Calculated properties

Q: What does r²SCAN give for a TiCo₇(20-21) slab in P-6m2?
A: The surface energy is 2.23 J/m².